{"formula": "scandium indium nitride ScInN₂", "sg": "Cmmm, No. 65", "xc": "rev-vdW-DF2", "electron effective mass [m₀]": 0.17}